PBE run on Mo2Nb2S7Se (P3m1) (remark: doubtful: it includes the strain energy of another functional's geometry) finished: formation enthalpy = -0.9 eV/atom
vdW-DF-cx run on LiSbS3 (R3c) (remark: doubtful: it includes the strain energy of another functional's geometry) finished: formation enthalpy = -0.5 eV/atom
PBE run on Li2MnF6 (P-3m1) (remark: doubtful: it includes the strain energy of another functional's geometry) finished: formation enthalpy = -2.6 eV/atom
PBE run on InTaC2 (P63mc) finished: formation enthalpy = 0.5 eV/atom
PET-OMAD-S (machine-learned potential) run on HfMoN2 (P-6m2) finished: formation enthalpy = -1.1 eV/atom
SevenNet-0 (machine-learned potential) run on Lu3PbS4 (Pm-3m) finished: formation enthalpy = -1.4 eV/atom
r²SCAN+D3(BJ) run on WHfS2Se2 (Pm) finished: formation enthalpy = -1.0 eV/atom
r2SCAN run on Au2In3Sn (R-3m), R-3m ordered phase, 25% dissimilar pairs finished: formation enthalpy = -0.3 eV/atom